Simulation summary

When B2 CaPd (100) (outermost layer a half-occupied layer of Pd, subsurface Ca) is calculated with DFT-r2SCAN, the surface energy per unit area is 1.16 J/m^2.

We ran r2SCAN+rVV10 on the (010) surface of Ba2AlS4 (P-1) (ending in Ba over Ba and 3 S) and found that its surface energy per unit area is 0.43 J/m^2.

We ran DFT-r2SCAN on the (001) surface of NaY(PO4)F (C2/m) (ending in half a plane of Na2O2 over PO) and found that its surface energy per unit area is 0.72 J/m^2.

When the (20-1) surface of VF4 (P21/c) (ending in F over F, F, V and F) is calculated with r2SCAN+U+rVV10, the surface energy per unit area is 0.38 J/m^2.

We ran r2SCAN+rVV10 on the (100) surface of Bi4Te5Se (C2/m) (ending in half a plane of TeSe over Bi) and found that its surface energy per unit area is 0.40 J/m^2.

When CuPt₂F₁₂ (016) (P1̄, triclinic) (outermost layer 2 F (out of CuPt₂F₁₂), subsurface PtF₄ (out of CuPt₂F₁₂), CuPtF₈ (out of CuPt₂F₁₂), CuPt₂F₁₀ (out of CuPt₂F₁₂) and CuPt₂F₁₂) is calculated with r2SCAN+rVV10 (remark: The work function lies outside the usual range, so it may be wrong), the surface energy per unit area is 0.25 J/m^2.

We ran DFT-r2SCAN on the (010) surface of FePt5 (Cmmm) (ending in 2 Pt over FePt) and found that its surface energy per unit area is 1.87 J/m^2.

When alpha-tungstia (111) (P4/nmm, tetragonal) (outermost layer a half-occupied layer of O, subsurface W) is calculated with DFT-r2SCAN, the surface energy per unit area is 0.55 J/m^2.

When the (100) surface of KNb3O8 (Cmcm) (ending in KNb3O8 over KNb3O8) is calculated with DFT-r2SCAN, the surface energy per unit area is 0.80 J/m^2.

When LiSr₂Si₃ (001) (Fddd, orthorhombic) (outermost layer a half-occupied layer of Sr, subsurface LiSi₃) is calculated with DFT-r2SCAN, the surface energy per unit area is 0.94 J/m^2.

We ran DFT-r2SCAN on Ag₃In(PO₄)₂ (110) (C2/m, monoclinic) (outermost layer AgO (out of AgPO), subsurface P (out of AgPO) and 2 O) and found that its surface energy per unit area is 0.83 J/m^2.

We ran DFT-r2SCAN on Ca₃IrO₆ (011̄2) (R3̄, rhombohedral) (outermost layer CaO₂, subsurface Ca) and found that its surface energy per unit area is 1.07 J/m^2.